Within PBEsol, the band of the umbrella of CH3 bonded to C (mixed with the bend of CH bonded to two C and Ru; C-C stretch of CH bonded to two C and Ru; 2 modes per cell) at the reacting site before the step O-Ru(EtCp)* + N2H4 → O-Ru(NHNH2)* + EtCpH (earlier: Ru(EtCp)(dmpd) binds at O-H and loses dmpd as Hdmpd; dmpd = 2,4-dimethylpentadienyl) on hydroxylated α-cristobalite SiO<sub>2</sub>(101) (single silanols, 4.9 OH/nm²) (1.6 nm² cell) (remark: not checked against measurements; another conformer than in r2SCAN+rVV10; rough, from few k-points) is found to have an infrared intensity per cell, sum of the two in-plane polarizations of 8.8 km/mol. The band of the scissor of SiH2 bonded to C and Si (one mode per cell) at the reacting site after the step SiH3CH3(g) → SiH2CH3* + H* (at the two atoms of one dimer (bare Si and bare Si)) on clean Si<sub>0.25</sub>Ge<sub>0.75</sub>(001)-2×1 (2.5 nm² cell) was studied in PBEsol (remark: not checked against measurements; the product may have lower forms), where its infrared intensity I<sub>⊥</sub> (per cell, field perpendicular to the surface plane) equals 1.4 km/mol.